Relaxed structures from a DFT study of an O vacancy near the interface of Al2SiO5 on GaN(0001)

They can include metastable forms and reference structures, such as a clean host or a free molecule. Learned potentials proposed many of the starting structures, and made any amorphous part.

A periodic cell (Al30Ga75H4N75O75Si15, charge +2), relaxed in HSE06:
274
Lattice="11.4785 0 0 -0.4415 11.47 0 0.5053 -0.5656 23.5528" pbc="T T T"
N 3.608 0.938 0.015
N 0.493 1.66 0.018
N 8.088 5.562 0.047
N 1.873 7.028 0.018
N 10.359 7.849 0.034
N 9.39 10.873 0.031
N 2.704 3.956 0.073
Ga 8.473 0.736 0.467
Ga 5.398 1.522 0.492
Ga 7.583 3.752 0.546
Ga 6.714 6.853 0.539
Ga 5.882 9.82 0.469
Ga 10.695 3.017 0.591
Ga 4.511 4.534 0.58
Ga 9.889 6.001 0.572
Ga 3.692 7.566 0.63
Ga 8.907 9.071 0.638
Ga 2.844 10.587 0.593
Ga 2.261 2.183 0.69
Ga 1.401 5.206 0.707
Ga 0.611 8.35 0.709
Ga -0.317 11.371 0.671
N 8.48 0.69 2.441
N 5.849 9.878 2.446
N 5.406 1.454 2.459
N 10.703 2.989 2.538
N 7.605 3.746 2.499
N 4.515 4.512 2.537
N 9.844 6.038 2.526
N 6.723 6.816 2.51
N 2.77 10.619 2.53
N 2.304 2.193 2.602
N 1.428 5.277 2.614
N 3.639 7.575 2.56
N 0.578 8.344 2.602
N 8.947 9.092 2.563
N -0.325 11.37 2.582
Ga 6.724 0.182 3.135
Ga 8.921 2.47 3.148
Ga 8.05 5.538 3.15
Ga 3.659 0.931 3.194
Ga 0.532 1.704 3.224
Ga 5.843 3.235 3.158
Ga 2.767 3.989 3.217
Ga 11.133 4.761 3.228
Ga 4.973 6.289 3.184
Ga 1.895 7.058 3.246
Ga 10.267 7.819 3.209
Ga 7.158 8.594 3.163
Ga 4.104 9.358 3.186
Ga 1.018 10.128 3.245
Ga 9.357 10.888 3.181
N 6.722 0.177 5.097
N 3.638 0.93 5.144
N 8.931 2.464 5.102
N 5.836 3.229 5.111
N 8.048 5.531 5.108
N 4.955 6.29 5.129
N 10.266 7.829 5.148
N 7.156 8.595 5.114
N 4.082 9.356 5.135
N 9.368 10.89 5.127
N 0.54 1.698 5.165
N 2.751 3.987 5.159
N 11.142 4.758 5.159
N 1.875 7.061 5.177
N 0.997 10.125 5.175
Ga 7.604 3.739 5.747
Ga 11.572 -0.085 5.807
Ga 8.482 0.69 5.768
Ga 5.403 1.45 5.773
Ga 2.312 2.205 5.807
Ga 10.688 2.972 5.785
Ga 4.518 4.508 5.781
Ga 1.435 5.269 5.801
Ga 9.813 6.039 5.767
Ga 6.717 6.807 5.763
Ga 3.65 7.57 5.798
Ga 0.551 8.341 5.816
Ga 8.921 9.102 5.77
Ga 5.843 9.867 5.784
Ga 2.764 10.621 5.821
N 8.484 0.689 7.72
N 5.387 1.453 7.725
N 10.695 2.973 7.734
N 7.599 3.728 7.702
N 4.501 4.508 7.73
N 1.436 5.275 7.746
N 9.822 6.035 7.706
N 6.702 6.801 7.713
N 3.641 7.565 7.742
N 8.92 9.098 7.72
N 5.833 9.863 7.737
N 11.566 -0.088 7.763
N 2.304 2.201 7.773
N 0.551 8.353 7.764
N 2.749 10.611 7.78
Ga 8.042 5.526 8.298
Ga 10.251 7.825 8.346
Ga 6.717 0.183 8.358
Ga 3.639 0.921 8.402
Ga 0.524 1.694 8.392
Ga 8.931 2.469 8.367
Ga 5.824 3.244 8.357
Ga 2.749 3.998 8.399
Ga 11.148 4.761 8.351
Ga 4.941 6.281 8.401
Ga 1.879 7.066 8.387
Ga 7.158 8.579 8.374
Ga 4.079 9.328 8.425
Ga 0.977 10.136 8.443
Ga 9.348 10.875 8.388
N 8.052 5.524 10.222
N 6.707 0.201 10.302
N 8.946 2.482 10.339
N 5.809 3.259 10.311
N 11.163 4.762 10.305
N 1.87 7.077 10.328
N 10.255 7.809 10.282
N 7.153 8.559 10.326
N 9.313 10.878 10.349
N 3.635 0.909 10.376
N 0.508 1.689 10.364
N 2.728 3.991 10.378
N 4.924 6.258 10.364
N 4.081 9.304 10.382
N 0.954 10.167 10.446
Ga 9.802 6.031 10.832
Ga 8.451 0.702 10.949
Ga 5.4 1.464 10.924
Ga 2.285 2.186 10.915
Ga 7.593 3.778 10.862
Ga 6.714 6.76 10.894
Ga 0.523 8.333 10.921
Ga 11.474 -0.067 11.035
Ga 10.705 3.008 10.966
Ga 4.49 4.5 11.043
Ga 1.431 5.314 10.953
Ga 8.918 9.054 10.996
Ga 5.85 9.865 10.954
Ga 3.621 7.532 11.098
Ga 2.781 10.578 11.054
H 9.152 9.018 12.524
O 7.595 3.751 12.72
O 9.75 5.636 12.666
O 6.835 6.331 12.674
O 0.583 8.238 12.748
O 6.098 10.151 12.708
O 5.465 1.796 12.798
O 2.256 1.942 12.795
O 11.043 0.345 12.913
O 8.325 0.948 12.854
O 11.152 3.167 12.865
O 4.122 4.146 12.924
O 1.215 5.49 12.859
O 3.526 7.14 12.885
O 3.114 10.348 12.853
Al 7.133 2.184 13.414
Al 11.144 4.867 13.431
Al 0.581 1.753 13.537
Al 8.194 5.336 13.535
Al 3.875 2.18 13.611
Al 2.21 6.62 13.848
Al 9.475 0.042 13.894
Si 0.453 8.777 14.229
Si 6.428 9.925 14.236
Al 6.314 6.943 14.264
O 8.136 9.916 14.347
Si 2.674 10.712 14.327
O 1.092 10.26 14.405
Si 4.251 4.705 14.466
O 3.761 0.728 14.666
O 8.063 6.908 14.656
O 5.573 5.477 14.848
O 5.886 8.51 14.754
O 8.84 4.39 14.909
O 10.524 8.47 14.964
O 7.146 2.288 15.095
O 3.946 3.211 15.116
O 11.165 5.449 15.124
O 1.328 7.631 15.074
O 0.839 1.754 15.2
O 3.011 5.576 15.167
Al 8.777 8.417 15.168
O 5.959 11.084 15.234
O 9.738 0.57 15.486
O 3.275 10.192 15.804
Si 9.845 4.885 16.002
Al 5.026 0.075 16.115
Al 11.492 6.978 16.306
Si 6.767 2.445 16.596
Al 0.922 1.026 16.712
O 5.257 1.76 16.814
O 9.654 6.292 16.836
Al 3.544 2.673 16.855
O 8.531 8.616 16.888
Al 2.822 5.327 17.042
O 0.721 10.706 16.954
Al 9.396 0.825 17.094
O 10.425 3.826 17.072
O 1.978 3.611 17.168
O 2.67 1.121 17.259
O 6.848 3.892 17.252
O 1.119 5.919 17.33
Al 2.549 10.787 17.371
O 7.795 1.51 17.568
O 4.207 4.219 17.617
O 11.284 8.192 17.56
Al 0.499 4.289 17.733
O 6.57 6.785 17.792
O 11.025 1.182 17.887
O 3.602 6.794 18.044
Si 0.4 9.536 18.047
O 4.209 10.965 17.985
Al 8.407 6.746 18.109
O 6.565 9.78 18.115
Si 8.085 9.409 18.207
O 2.047 9.308 18.341
O 8.872 10.899 18.372
Al 5.72 4.207 18.534
Si 5.221 6.923 18.614
Al 5.388 10.419 19.148
O 8.868 5.312 19.152
Al 2.994 8.153 19.18
Al 10.703 0.136 19.309
O 8.362 8.18 19.287
O 11.26 10.235 19.322
Al 7.547 1.833 19.398
O 4.744 8.365 19.379
O 9.2 2.577 19.491
O 11.465 4.265 19.452
O 6.215 2.922 19.621
Si 9.792 4.118 19.628
O 5.335 5.617 19.615
O 6.956 0.218 19.981
O 10.704 0.914 20.94
O 2.639 8.781 20.904
O 5.216 10.115 21.033
O 1.483 2.537 21.238
O 7.937 9.886 21.215
O 1.922 -0.318 21.272
O 7.669 2.033 21.333
O 10.097 3.886 21.297
O 2.329 4.729 21.29
O 3.823 6.744 21.332
O 9.504 7.164 21.321
O 6.276 7.508 21.263
Al 7.99 8.107 21.289
O 4.637 2.632 21.397
Al 0.487 4.122 21.368
O 0.753 6.465 21.356
Al 9.441 2.193 21.526
Si 6.256 2.982 21.522
O 6.704 4.528 21.504
Al 5.62 5.871 21.498
Al 4.678 8.449 21.498
O 11.509 8.9 21.465
Si 6.677 10.842 21.451
Al 0.879 0.981 21.724
Si 1.458 9.624 21.723
Al 3.077 3.184 21.791
Si 2.354 6.244 21.879
Si 10.952 7.438 21.867
H 4.057 0.385 22.55
H 8.575 4.996 22.581
H 9.906 10.247 22.568
N 7.167 -0.327 23.208
N 9.469 1.95 23.41
N 6.322 2.724 23.408
N 11.726 4.205 23.386
N 7.752 8.036 23.412
N 4.593 8.74 23.402
N 5.431 5.75 23.459
N 1.577 9.533 23.478

A periodic cell (Al30Ga75H4N75O75Si15, charge +1, net moment 1 μB), relaxed in HSE06:
274
Lattice="11.4785 0 0 -0.4415 11.47 0 0.5053 -0.5656 23.5528" pbc="T T T"
N 3.608 0.959 0.019
N 0.494 1.684 0.029
N 9.401 10.889 0.032
N 2.709 3.992 0.054
N 8.088 5.577 0.058
N 10.34 7.858 0.05
Ga 8.475 0.749 0.466
Ga 5.403 1.532 0.487
Ga 7.582 3.765 0.542
Ga 6.719 6.877 0.549
Ga 5.885 9.839 0.482
Ga 10.7 3.038 0.597
Ga 4.518 4.556 0.567
Ga 1.409 5.273 0.638
Ga 9.891 6.008 0.586
Ga 3.664 7.571 0.57
Ga 8.915 9.088 0.641
Ga 2.849 10.605 0.602
Ga 2.262 2.222 0.675
Ga 0.616 8.353 0.675
Ga -0.313 11.397 0.679
N 8.48 0.704 2.446
N 5.408 1.468 2.461
N 10.702 3.002 2.549
N 7.605 3.76 2.503
N 4.517 4.526 2.532
N 9.84 6.052 2.54
N 6.728 6.833 2.524
N 3.629 7.587 2.53
N 5.853 9.895 2.464
N 2.771 10.638 2.541
N 2.305 2.215 2.595
N 1.431 5.306 2.574
N 0.579 8.355 2.584
N 8.95 9.111 2.572
N -0.328 11.39 2.593
Ga 6.724 0.197 3.137
Ga 8.922 2.485 3.147
Ga 3.658 0.951 3.189
Ga 0.535 1.721 3.221
Ga 5.841 3.25 3.152
Ga 2.763 4.016 3.193
Ga 11.145 4.779 3.21
Ga 8.049 5.551 3.152
Ga 4.967 6.309 3.162
Ga 1.894 7.073 3.229
Ga 10.272 7.835 3.2
Ga 7.162 8.611 3.164
Ga 4.101 9.365 3.17
Ga 1.016 10.137 3.232
Ga 9.357 10.905 3.183
N 6.721 0.191 5.103
N 3.636 0.945 5.144
N 8.93 2.476 5.105
N 5.834 3.242 5.111
N 2.748 4.003 5.146
N 8.046 5.541 5.114
N 4.951 6.304 5.119
N 10.266 7.842 5.147
N 7.157 8.607 5.12
N 4.08 9.365 5.129
N 9.367 10.903 5.133
N 0.542 1.711 5.166
N 11.146 4.77 5.151
N 1.874 7.073 5.168
N 0.995 10.135 5.17
Ga 7.602 3.749 5.745
Ga 11.574 -0.072 5.803
Ga 8.482 0.702 5.768
Ga 5.4 1.463 5.771
Ga 2.313 2.221 5.8
Ga 10.689 2.986 5.777
Ga 4.515 4.523 5.768
Ga 1.435 5.282 5.793
Ga 9.815 6.049 5.758
Ga 6.713 6.818 5.755
Ga 3.648 7.581 5.79
Ga 0.552 8.352 5.808
Ga 8.922 9.113 5.767
Ga 5.839 9.878 5.778
Ga 2.763 10.632 5.811
N 8.483 0.698 7.723
N 5.383 1.462 7.726
N 10.695 2.982 7.731
N 7.597 3.735 7.702
N 4.498 4.517 7.723
N 1.435 5.283 7.742
N 9.821 6.041 7.701
N 6.698 6.809 7.71
N 3.638 7.574 7.738
N 8.917 9.107 7.72
N 5.829 9.872 7.736
N 11.565 -0.079 7.762
N 2.303 2.211 7.771
N 0.55 8.362 7.76
N 2.747 10.62 7.775
Ga 11.147 4.768 8.348
Ga 8.04 5.535 8.291
Ga 10.249 7.831 8.338
Ga 6.714 0.192 8.354
Ga 3.635 0.929 8.402
Ga 0.524 1.703 8.391
Ga 8.932 2.478 8.365
Ga 5.82 3.253 8.353
Ga 2.747 4.006 8.398
Ga 4.937 6.289 8.396
Ga 1.877 7.074 8.383
Ga 7.154 8.587 8.369
Ga 4.075 9.337 8.423
Ga 0.977 10.145 8.439
Ga 9.347 10.883 8.386
N 8.047 5.53 10.216
N 6.705 0.208 10.297
N 8.947 2.488 10.338
N 5.804 3.264 10.307
N 11.162 4.763 10.304
N 1.865 7.082 10.325
N 10.252 7.812 10.273
N 7.146 8.565 10.322
N 9.311 10.882 10.348
N 3.631 0.912 10.379
N 0.507 1.694 10.365
N 2.725 3.996 10.379
N 4.918 6.262 10.361
N 4.076 9.31 10.382
N 0.952 10.174 10.441
Ga 9.799 6.035 10.825
Ga 8.448 0.708 10.948
Ga 5.396 1.468 10.921
Ga 2.284 2.191 10.923
Ga 7.59 3.783 10.856
Ga 6.708 6.765 10.89
Ga 0.518 8.34 10.916
Ga 11.472 -0.063 11.037
Ga 10.706 3.01 10.974
Ga 4.487 4.505 11.049
Ga 1.428 5.32 10.954
Ga 8.914 9.055 10.991
Ga 5.846 9.873 10.953
Ga 3.616 7.536 11.097
Ga 2.776 10.58 11.066
H 9.142 8.997 12.516
O 7.585 3.752 12.711
O 9.742 5.628 12.654
O 6.824 6.329 12.667
O 0.557 8.263 12.736
O 6.073 10.18 12.705
O 8.323 0.957 12.849
O 5.46 1.787 12.794
O 2.255 1.936 12.802
O 11.038 0.343 12.912
O 11.157 3.161 12.879
O 4.126 4.14 12.922
O 1.207 5.491 12.858
O 3.516 7.135 12.88
O 3.091 10.331 12.865
Al 7.126 2.188 13.412
Al 11.135 4.868 13.431
Al 8.184 5.34 13.527
Al 0.582 1.737 13.556
Al 3.876 2.146 13.625
Al 9.465 0.048 13.896
Al 2.224 6.591 13.861
Si 0.45 8.765 14.23
Si 6.416 9.93 14.229
Al 6.311 6.939 14.266
O 8.126 9.921 14.315
O 1.089 10.244 14.437
Si 2.672 10.688 14.353
Si 4.263 4.679 14.469
O 8.061 6.919 14.639
O 3.759 0.7 14.677
O 5.872 8.51 14.725
O 5.58 5.465 14.842
O 8.817 4.394 14.898
O 10.521 8.467 14.955
O 7.128 2.29 15.089
O 3.965 3.185 15.117
O 11.137 5.457 15.115
O 1.324 7.607 15.059
O 0.854 1.674 15.214
O 3.017 5.542 15.162
Al 8.779 8.428 15.152
O 5.949 11.071 15.245
O 9.719 0.579 15.485
O 3.275 10.157 15.823
Si 9.82 4.885 15.997
Al 5.024 0.037 16.164
Al 11.505 6.949 16.314
Si 6.761 2.435 16.596
Al 0.957 0.958 16.737
O 5.262 1.733 16.822
O 9.625 6.28 16.845
O 8.554 8.693 16.846
Al 3.544 2.626 16.866
O 10.414 3.796 17.023
O 0.75 10.64 17.031
Al 9.409 0.829 17.103
O 1.974 3.557 17.144
Al 2.836 5.292 17.057
O 6.831 3.885 17.246
O 2.697 1.059 17.275
O 1.12 5.864 17.303
Al 2.566 10.695 17.43
O 7.8 1.512 17.558
O 4.195 4.156 17.64
O 11.302 8.145 17.572
Al 0.49 4.236 17.707
O 6.587 6.812 17.773
O 11.05 1.146 17.895
O 3.642 6.742 17.97
O 4.225 10.932 17.994
Al 8.396 6.714 18.144
Si 0.416 9.466 18.127
O 6.565 9.743 18.128
Si 8.095 9.412 18.19
O 8.853 10.916 18.38
Al 5.714 4.196 18.543
O 2.053 9.239 18.469
Si 5.216 6.93 18.577
O 8.854 5.284 19.163
Al 5.37 10.33 19.168
Al 10.696 0.107 19.325
Al 2.898 7.954 19.337
O 8.395 8.185 19.261
Al 7.543 1.811 19.393
O 11.443 4.221 19.411
O 4.688 8.335 19.37
O 11.192 10.163 19.361
O 9.194 2.555 19.487
O 6.221 2.913 19.626
Si 9.789 4.093 19.63
O 5.373 5.627 19.587
O 6.957 0.205 19.966
O 10.696 0.915 20.946
O 5.269 10.099 21.043
O 2.816 8.906 21.071
O 2.378 4.753 21.205
O 7.986 9.923 21.223
O 1.844 -0.333 21.286
O 7.666 2.019 21.339
O 1.466 2.578 21.262
O 10.086 3.884 21.295
O 9.469 7.193 21.337
O 6.316 7.538 21.263
Al 7.993 8.146 21.299
O 4.634 2.62 21.399
Al 0.476 4.226 21.377
O 0.54 6.18 21.41
O 3.968 6.733 21.403
O 0.213 8.71 21.431
Si 6.705 10.859 21.443
Al 9.441 2.194 21.528
Si 6.253 2.979 21.514
O 6.7 4.525 21.504
Al 5.651 5.9 21.493
Al 4.676 8.467 21.525
Si 2.356 6.325 21.65
Al 0.868 1.015 21.732
Al 3.078 3.224 21.765
Si 1.512 9.621 21.774
Si 10.934 7.35 21.874
H 4.064 0.406 22.555
H 8.578 5.012 22.592
H 9.903 10.269 22.567
N 7.178 -0.313 23.21
N 9.471 1.962 23.418
N 6.324 2.732 23.41
N 11.714 4.206 23.415
N 2.355 6.514 23.429
N 7.755 8.064 23.437
N 4.611 8.768 23.434
N 5.461 5.766 23.479
N 1.563 9.571 23.526

A periodic cell (Al30Ga75H4N75O75Si15), relaxed in HSE06:
274
Lattice="11.4785 0 0 -0.4415 11.47 0 0.5053 -0.5656 23.5528" pbc="T T T"
N 3.602 0.944 0.031
N 0.486 1.672 0.028
N 10.308 7.853 0.028
N 2.7 3.99 0.051
N 8.081 5.564 0.068
N 9.398 10.877 0.057
Ga 8.474 0.735 0.495
Ga 5.396 1.512 0.508
Ga 7.58 3.745 0.543
Ga 3.625 7.527 0.537
Ga 10.697 3.026 0.599
Ga 4.51 4.529 0.57
Ga 1.405 5.305 0.586
Ga 9.891 6.001 0.574
Ga 6.71 6.842 0.609
Ga 0.608 8.33 0.633
Ga 5.862 9.842 0.554
Ga 2.835 10.59 0.614
Ga 2.251 2.222 0.665
Ga 8.944 9.083 0.686
Ga -0.31 11.39 0.684
N 8.478 0.695 2.471
N 5.404 1.457 2.48
N 7.603 3.752 2.509
N 4.514 4.512 2.54
N 9.835 6.049 2.539
N 3.621 7.574 2.525
N 5.851 9.89 2.513
N 2.301 2.209 2.592
N 10.698 2.992 2.556
N 1.429 5.306 2.55
N 6.729 6.825 2.565
N 0.571 8.349 2.564
N 8.954 9.108 2.606
N 2.766 10.633 2.554
N -0.331 11.386 2.601
Ga 6.722 0.197 3.165
Ga 3.649 0.946 3.195
Ga 0.535 1.716 3.223
Ga 8.922 2.481 3.154
Ga 5.838 3.244 3.158
Ga 2.751 4.014 3.179
Ga 11.15 4.776 3.192
Ga 8.055 5.539 3.163
Ga 4.953 6.3 3.162
Ga 1.886 7.068 3.215
Ga 10.281 7.825 3.206
Ga 7.165 8.605 3.191
Ga 4.088 9.349 3.175
Ga 1.01 10.126 3.228
Ga 9.362 10.905 3.202
N 6.722 0.194 5.124
N 3.634 0.946 5.15
N 8.93 2.476 5.112
N 5.835 3.242 5.115
N 2.745 4.003 5.139
N 11.149 4.771 5.139
N 8.051 5.538 5.123
N 4.95 6.304 5.122
N 7.161 8.609 5.14
N 4.077 9.365 5.135
N 9.371 10.904 5.148
N 0.544 1.709 5.171
N 1.872 7.074 5.161
N 10.272 7.842 5.154
N 0.995 10.135 5.17
Ga 11.58 -0.073 5.814
Ga 8.487 0.704 5.779
Ga 5.395 1.468 5.777
Ga 2.313 2.225 5.805
Ga 10.692 2.99 5.772
Ga 7.602 3.748 5.75
Ga 4.511 4.522 5.763
Ga 1.435 5.284 5.783
Ga 9.823 6.048 5.757
Ga 6.713 6.816 5.755
Ga 3.644 7.581 5.789
Ga 0.56 8.354 5.811
Ga 8.929 9.113 5.777
Ga 5.835 9.878 5.786
Ga 2.76 10.634 5.815
N 8.492 0.705 7.729
N 5.379 1.472 7.727
N 10.697 2.99 7.723
N 7.598 3.741 7.703
N 4.499 4.523 7.715
N 1.438 5.289 7.731
N 9.831 6.048 7.699
N 6.704 6.817 7.707
N 3.641 7.581 7.736
N 8.928 9.112 7.729
N 5.828 9.88 7.74
N 11.572 -0.076 7.775
N 2.305 2.22 7.776
N 0.567 8.373 7.762
N 2.75 10.63 7.778
Ga 6.715 0.207 8.347
Ga 11.155 4.771 8.347
Ga 8.047 5.542 8.284
Ga 10.27 7.838 8.335
Ga 3.635 0.936 8.417
Ga 0.523 1.715 8.392
Ga 8.938 2.49 8.366
Ga 5.819 3.262 8.357
Ga 2.75 4.02 8.398
Ga 4.941 6.294 8.386
Ga 1.883 7.073 8.384
Ga 7.159 8.596 8.364
Ga 4.072 9.345 8.428
Ga 9.353 10.889 8.401
Ga 0.989 10.154 8.461
N 8.061 5.549 10.204
N 6.706 0.236 10.274
N 8.951 2.508 10.33
N 5.805 3.28 10.305
N 11.169 4.769 10.296
N 4.931 6.272 10.339
N 1.88 7.075 10.319
N 10.293 7.823 10.264
N 7.154 8.584 10.315
N 3.628 0.926 10.393
N 0.499 1.715 10.356
N 2.733 4.023 10.371
N 4.074 9.319 10.385
N 9.314 10.889 10.368
N 0.972 10.19 10.469
Ga 7.591 3.801 10.847
Ga 9.817 6.05 10.808
Ga 8.442 0.731 10.944
Ga 5.396 1.483 10.936
Ga 2.277 2.221 10.909
Ga 6.715 6.781 10.867
Ga 0.556 8.345 10.928
Ga 5.848 9.898 10.927
Ga 11.483 -0.04 11.043
Ga 10.702 3.028 10.995
Ga 1.422 5.323 10.976
Ga 8.932 9.05 10.982
Ga 4.493 4.525 11.054
Ga 3.631 7.537 11.087
Ga 2.803 10.597 11.132
H 9.192 8.838 12.478
O 9.749 5.683 12.632
O 6.808 6.348 12.637
O 7.57 3.796 12.697
O 0.846 8.248 12.739
O 6.019 10.332 12.651
O 8.33 1.041 12.824
O 5.446 1.823 12.796
O 2.21 2.096 12.769
O 11.065 0.385 12.9
O 11.111 3.196 12.902
O 4.143 4.173 12.932
O 1.165 5.49 12.885
O 3.567 7.08 12.857
O 3.226 10.384 12.915
Al 7.11 2.235 13.415
Al 11.074 4.896 13.494
Al 8.185 5.391 13.488
Al 0.59 1.791 13.57
Al 3.852 2.233 13.614
Al 2.223 6.618 13.812
Al 9.48 0.12 13.857
Si 6.45 10.015 14.137
O 8.145 9.996 14.068
Al 6.331 7.002 14.229
Si 0.557 8.826 14.2
Si 2.802 10.798 14.403
Si 4.297 4.731 14.479
O 1.25 10.248 14.483
O 3.471 0.88 14.631
O 8.094 6.996 14.552
O 5.893 8.589 14.611
O 10.542 8.677 14.689
O 8.899 4.438 14.809
O 5.599 5.548 14.843
Al 8.838 8.537 14.949
O 7.117 2.362 15.088
O 4.084 3.231 15.142
O 1.369 7.628 15.068
O 0.765 1.69 15.238
O 3.014 5.546 15.152
O 11.092 5.588 15.18
O 6.045 11.103 15.234
O 9.666 0.631 15.453
O 3.476 10.308 15.894
Si 9.739 4.973 16.031
Al 0.261 6.893 16.317
O 8.516 9.116 16.516
Al 5.494 -0.346 16.635
Si 6.72 2.384 16.593
Al 0.964 0.943 16.738
Al 3.57 2.503 16.811
O 5.305 1.541 16.86
O 9.348 6.277 16.884
O 1.95 3.502 17.041
O 10.371 3.847 16.998
O 0.783 10.618 17.013
Al 9.415 0.848 17.082
Al 2.857 5.185 17.07
O 6.755 3.827 17.271
O 2.661 1.047 17.362
O 1.16 5.797 17.364
O 11.278 8.135 17.412
O 7.791 1.49 17.545
Al 2.588 10.726 17.457
O 4.148 4.005 17.711
Al 0.476 4.158 17.683
O 6.505 6.766 17.757
O 11.048 1.115 17.891
O 3.637 6.644 17.94
Si 8.006 9.508 17.94
O 6.42 9.959 17.856
Si 0.412 9.417 18.067
Al 8.26 6.626 18.234
O 4.165 10.86 18.25
O 8.775 10.964 18.367
O 2.026 9.165 18.459
Al 5.663 4.1 18.594
Si 5.148 6.846 18.58
O 8.279 8.275 18.948
Al 10.663 0.043 19.304
O 8.801 5.241 19.257
Al 5.372 10.143 19.272
O 11.124 10.073 19.288
Al 7.535 1.717 19.39
O 11.404 4.138 19.382
O 4.686 8.278 19.366
O 9.157 2.506 19.494
Al 2.801 7.893 19.461
Si 9.762 4.041 19.648
O 5.361 5.562 19.612
O 6.219 2.824 19.663
O 6.994 0.092 19.973
O 10.672 0.862 20.935
O 2.925 9.038 21.131
O 5.351 10.007 21.111
O 2.346 4.751 21.186
O 1.78 -0.358 21.269
O 1.443 2.569 21.275
O 10.066 3.815 21.305
O 9.422 7.33 21.288
O 6.354 7.503 21.32
O 8.031 9.894 21.316
O 7.644 1.918 21.365
O 4.614 2.611 21.419
Al 0.448 4.227 21.385
O 0.344 6.069 21.376
Si 2.37 6.387 21.422
O 0.296 8.635 21.416
Al 9.425 2.135 21.527
Si 6.243 2.925 21.52
O 6.708 4.468 21.518
Al 5.676 5.862 21.526
O 4.059 6.697 21.508
Si 6.746 10.835 21.489
Al 7.946 8.16 21.624
Al 4.677 8.421 21.608
Al 0.842 1.003 21.723
Al 3.054 3.238 21.754
Si 10.904 7.324 21.833
Si 1.542 9.613 21.782
H 4.065 0.393 22.566
H 8.546 4.992 22.602
H 9.893 10.256 22.592
N 7.179 -0.338 23.26
N 9.465 1.937 23.428
N 6.32 2.701 23.423
N 11.698 4.184 23.432
N 2.323 6.52 23.35
N 5.483 5.734 23.526
N 7.748 8.055 23.549
N 4.617 8.75 23.498
N 1.553 9.573 23.538
